Calculated properties

ZrBi2CaO6 (R3, #146), pressurized to 1.5 GPa
functional: DFT-LDA
average volume per atom: 14.3 Å³ per atom

YPr2K3S6 (C2/m, #12)
functional: hybrid DFT (HSE06)
remark: doubtful: it includes the strain energy of another functional's geometry
KPrS2–KYS2 mixing energy (R-3m endmembers as reference): 3.021 meV per atom

ZnCaBa2C4O12 (Pm, #6)
functional: SevenNet-l3i5+D3(BJ) (machine-learned potential)
ΔH_f: -2.09 eV/atom

chalcopyrite CuAlSe2 (I-42d), -1% biaxial strain in the (100) plane
functional: DFT (r2SCAN)
remark: without LO-TO splitting
ω_max(Γ): 369 cm^-1

Sc2SbTe (P4/mmm, #123)
functional: PET-OMat-S (machine-learned potential)
bulk modulus K: 65 GPa

rubidium hexafluorobromate (R-3m, #166)
functional: PET-OMat-S (machine-learned potential)
frequency of the lowest Γ-point optical mode (negative values denote imaginary frequencies): -42.60 cm^-1

ordered Mg0.5Cd0.5S0.25Se0.75 (P3m1, #156), -1% (11-20) biaxial strain
functional: DFT (r2SCAN)
(11-20) out-of-plane strain: 1.107 %

Si7C (Amm2, #38), applied [100]–[001] shear of +1.12%
functional: DFT (PBEsol)
density of states N(E) averaged over approximately E_F ± 0.2 eV: 0.114 states/eV per atom
energy relative to the unstrained structure: 0.500 meV per atom
τ: 0.824 GPa

ordered Ba0.25Ca0.75S (Cmmm, #65)
functional: hybrid DFT (HSE06)
average volume per atom: 25.6 Å³ per atom

sulvanite-type copper vanadium telluride
functional: DFT (PBEsol)
ΔH_f: -0.20 eV/atom

Pb3ZrSr4O12 (P-1, #2), +0.8% (010) biaxial strain
functional: DFT (r2SCAN)
remark: without LO-TO splitting
ω_max(Γ): 685 cm^-1

RhV2C (R-3m, #166)
functional: DFT (r2SCAN)
cell parameter a: 2.848 Å
c: 19.45 Å
D_calc: 7.905 g/cm3
average nearest-neighbor distance ⟨d_NN⟩: 2.165 Å